Computed values

| formula | space group | system | theory | remark | result |
|---|---|---|---|---|---|
| (101) Ag1 Cu9 surface | P4/mmm, tetragonal | 5.1-Å-thick slab | HSE | doubtful: the k-mesh, or the interpolation on it, may be too coarse | DOS near E_F (about ±0.2 eV) 0.283 states/eV per atom |
| (100) Ba1 O3 Pt1 Sr1 surface | C2/m, monoclinic | 19.4-Å-thick slab | AM05 | doubtful: it includes the strain energy of another functional's geometry | specific surface energy 0.57 J/m2 |
| (11-20) Hf1 O3 Pb1 surface | R-3, rhombohedral | 11.3-Å-thick slab | GGA-PBEsol | - | specific surface energy 0.77 J/m2 |
| Hf2 S4 Se2 Zr1 | Cm, monoclinic | two-dimensional structure, 2-layer stack | MGGAC | - | hole eff. mass (directional harmonic avg.) 0.270 m₀ |
| Mn | I-43m, cubic | substitutional Ag impurity (site 4 of 4), site fraction 1/29 | r²SCAN | doubtful: the cells may be in different spin or electronic states, so their differences needn't come from the stated change | DOS near E_F (about ±0.4 eV) 0.744 states/eV per atom; total spin moment per cell 30.02 Bohr magnetons |
| Ba2 Ga5 Sn1 Sr3 | P-6m2, hexagonal | - | r²SCAN | doubtful | DOS near E_F (about ±0.4 eV) 0.279 states/eV per atom |
| ε-FeSi-type NiSi | - | Si-site Rh, site fraction 1/16 | r²SCAN | - | a-axis length 4.477 Å; mean dopant-site bond length (CN = 7) 2.552 Å; ΔV_atom/V_atom 0.832 % |
| SrCaMg4Ag8 | P4/mmm | - | r²SCAN | - | formation enthalpy -0.23 eV atom⁻¹ |
| Ga3AlSe3S | P63mc | - | r2SCAN+D3(BJ) | - | a-axis length 3.707 Å; lattice parameter c 32.01 Å |
| NiAs-type ZrTe | P63/mmc, hexagonal | - | r²SCAN | - | stiffness matrix element C33 200.2 GPa; stiffness matrix element C44 112.6 GPa; ν_H 0.252; longitudinal sound velocity v_l (polycrystalline) 4.853 km s⁻¹; isotropic aggregate V_S 2.795 km s⁻¹; Debye temperature Θ_D from the average sound velocity 319.8 K |
| (101) Ag1 Sn1 surface | I4/m, tetragonal | 8.9-Å-thick slab | r²SCAN | - | specific surface energy 0.53 J/m2 |
| Ag2 Li2 P2 Sr1 | R-3m, rhombohedral | P-site Si, site fraction 1/8 | r²SCAN | - | DOS near E_F (about ±0.4 eV) 0.124 states/eV per atom |